NaBiSeTe (No. 160)
functional: PET-MAD-S 1.6+D3(BJ) (machine-learned potential)
mean atomic volume: 29.2 Å^3/atom

Zr6CB5 (No. 123), on the lattice of Zr6CN5
functional: DFT (r2SCAN)
electronic density of states near the Fermi level (within about 0.4 eV): 0.443 states/eV per atom